{"compound": "Si-doped AlAs (F-43m, 6.8×10²⁰ cm⁻³, 3.12% of Al sites substituted)", "system": "without spin-orbit coupling, periodic arrangement of neutral dopant atoms, undoped bulk r2SCAN cell dimensions", "method": "DFT-r2SCAN", "remark": "the same calculation in HSE06 missed its lab check", "optical effective mass (undoped host with as many electrons in rigid bands) [m_e]": 0.409, "unscreened plasma energy (undoped host with as many electrons in rigid bands) [eV]": 1.52}
{"compound": "2H-MoS2 (P63/mmc) with Re on 2% of the Mo sites (3.7×10²⁰ cm⁻³)", "system": "bulk layered crystal, periodic array of neutral dopants, at the undoped r2SCAN+rVV10 lattice, no spin-orbit coupling", "method": "r2SCAN on r2SCAN+rVV10 geometries", "remark": "the same calculation in HSE06 missed its lab check", "optical effective mass (undoped host with as many electrons in rigid bands) [m_e]": 0.691, "unscreened plasma energy (undoped host with as many electrons in rigid bands) [eV]": 0.858}
{"compound": "BP (F-43m) with 6.25% of the B atoms replaced by Si (2.7×10²¹ cm⁻³)", "system": "without spin-orbit coupling, periodic arrangement of neutral dopant atoms, undoped bulk r2SCAN cell dimensions", "method": "TASK on r2SCAN geometries", "remark": "the same calculation in HSE06 missed its lab check", "optical effective mass (undoped host with as many electrons in rigid bands) [m_e]": 0.418, "unscreened plasma energy (undoped host with as many electrons in rigid bands) [eV]": 2.97}
{"compound": "2H-MoSe2 (P63/mmc) with a substitutional Sb_Se density of 6.7×10²⁰ cm⁻³ (2.08% of the Se sublattice)", "system": "layered bulk, periodic dopants (q = 0), undoped r2SCAN+rVV10 cell, w/o SOC", "method": "HSE06 on r2SCAN+rVV10 geometries", "remark": "this method missed its lab check; the sampled k-points may miss some valleys", "optical effective mass (undoped host with as many holes in jellium) [m_e]": 0.884, "unscreened plasma energy (undoped host with as many holes in jellium) [eV]": 1.02}
{"compound": "2H-MoTe2 (P63/mmc) with a substitutional Nb_Mo density of 5.4×10²⁰ cm⁻³ (4.17% of the Mo sublattice)", "system": "layered bulk, periodic dopants (q = 0), undoped r2SCAN+rVV10 cell, w/o SOC", "method": "LAK on r2SCAN+rVV10 geometries", "remark": "the same calculation in HSE06 missed its lab check", "optical effective mass (undoped host with as many holes in rigid bands) [m_e]": 1.18, "unscreened plasma energy (undoped host with as many holes in rigid bands) [eV]": 0.794}
{"compound": "cubic BN (F-43m) doped with S on 3.12% of the N sites (2.7×10²¹ cm⁻³)", "system": "without spin-orbit coupling, periodic arrangement of neutral dopant atoms, undoped bulk r2SCAN cell dimensions", "method": "DFT-r2SCAN", "remark": "the same calculation in HSE06 missed its lab check", "optical effective mass (undoped host with as many electrons in rigid bands) [m_e]": 0.442, "unscreened plasma energy (undoped host with as many electrons in rigid bands) [eV]": 2.88}
{"compound": "Se_P-doped InAlP2 (P-4m2) at 6.25% site fraction, 1.4×10²¹ Se/cm³", "system": "atomically ordered alloy, neutral dopants on a regular lattice, r2SCAN cell of the dopant-free crystal, SOC off", "method": "LAK on r2SCAN geometries", "remark": "the same calculation in HSE06 missed its lab check; the sampled k-points may miss some valleys", "optical effective mass (undoped host with as many electrons in jellium) [m_e]": 0.490, "unscreened plasma energy (undoped host with as many electrons in jellium) [eV]": 1.96}
{"compound": "Fd-3m diamond doped to a level of 1.4×10²¹/cm³ by replacing 0.781% of its C with B", "system": "without spin-orbit coupling, periodic arrangement of neutral dopant atoms, undoped bulk r2SCAN cell dimensions", "method": "DFT-r2SCAN", "remark": "the same calculation in HSE06 missed its lab check", "optical effective mass (undoped host with as many holes in rigid bands) [m_e]": 0.495, "unscreened plasma energy (undoped host with as many holes in rigid bands) [eV]": 1.96}